{"compound": "Zn2LaCu", "space_group": "F-43m", "method": "WC", "density of states within about 0.2 eV of the Fermi level [states/eV per atom]": 0.432, "mean Fermi velocity [10⁵ m/s]": 4.806}
{"compound": "Sc2HfCu", "space_group": "P4/mmm", "method": "DFT (LDA)", "density of states within about 0.2 eV of the Fermi level [states/eV per atom]": 0.981, "mean Fermi velocity [10⁵ m/s]": 2.943}
{"compound": "Ni2In3", "space_group": "P-3m1", "method": "DFT (LDA)", "density of states within about 0.2 eV of the Fermi level [states/eV per atom]": 0.328}
{"compound": "Zr3S4Te2", "space_group": "P3m1", "method": "DFT (LDA)", "density of states within about 0.2 eV of the Fermi level [states/eV per atom]": 0.269}
{"compound": "Zr3RhAl3Sn2", "space_group": "P-62m", "method": "PBEsol+SOC", "density of states within about 0.2 eV of the Fermi level [states/eV per atom]": 0.849}
{"compound": "Ni2AuGa", "space_group": "P4/mmm", "system": "+2.4% biaxial strain in the (001) plane", "method": "HSE12s", "density of states within about 0.2 eV of the Fermi level [states/eV per atom]": 0.199, "mean Fermi velocity [10⁵ m/s]": 5.340, "energy relative to the unstrained cell [meV/atom]": 7.089, "mean in-plane stress, positive in tension [GPa]": 3.377}
{"compound": "Sc3NiCu2", "space_group": "Cmmm", "system": "+1.5% biaxial strain in the (001) plane", "method": "AM05", "density of states within about 0.2 eV of the Fermi level [states/eV per atom]": 0.724}
{"compound": "Zn2CoNi", "space_group": "C2/m", "method": "DFT (LDA)", "density of states within about 0.2 eV of the Fermi level [states/eV per atom]": 0.821, "mean Fermi velocity [10⁵ m/s]": 3.044, "spin polarisation near the Fermi level [%]": -34.88, "largest spin moment on one atom [μB]": 1.100}
{"compound": "Mg2Pd2Al", "space_group": "Immm", "system": "+1% uniaxial strain along [001]", "method": "DFT-PBEsol", "density of states within about 0.2 eV of the Fermi level [states/eV per atom]": 0.378, "energy relative to the unstrained cell [meV/atom]": 0.400, "uniaxial stress, positive in tension [GPa]": 0.825}
{"compound": "Rh2CdHg3", "space_group": "Cmmm", "system": "-3% uniaxial strain along [010]", "method": "DFT-PBEsol", "density of states within about 0.2 eV of the Fermi level [states/eV per atom]": 0.393, "energy relative to the unstrained cell [meV/atom]": 4.547, "uniaxial stress, positive in tension [GPa]": -2.533}
{"compound": "La2YGa", "space_group": "P4/mmm", "method": "DFT-HSE06", "remark": "doubtful", "density of states within about 0.2 eV of the Fermi level [states/eV per atom]": 0.753}
{"compound": "A15-type V3Ge", "system": "-1.2% uniaxial strain along [110]", "method": "DFT-HSE06", "density of states within about 0.2 eV of the Fermi level [states/eV per atom]": 0.803, "energy relative to the unstrained cell [meV/atom]": -1.555, "uniaxial stress, positive in tension [GPa]": -0.584}
{"compound": "ZrIn3", "space_group": "I4/mmm", "system": "+1.2% biaxial strain in the (001) plane", "method": "DFT-HSE06", "density of states within about 0.2 eV of the Fermi level [states/eV per atom]": 0.323, "mean Fermi velocity [10⁵ m/s]": 7.231, "energy relative to the unstrained cell [meV/atom]": 3.616, "mean in-plane stress, positive in tension [GPa]": 2.263}
{"compound": "Mo8CrW", "space_group": "P-1", "method": "DFT-HSE06", "density of states within about 0.2 eV of the Fermi level [states/eV per atom]": 0.461}
{"compound": "In2C3", "space_group": "C2/m", "method": "DFT-PBEsol", "density of states within about 0.2 eV of the Fermi level [states/eV per atom]": 0.099}
{"compound": "famatinite Cu3SbS4", "method": "DFT-r2SCAN", "density of states within about 0.2 eV of the Fermi level [states/eV per atom]": 0.145}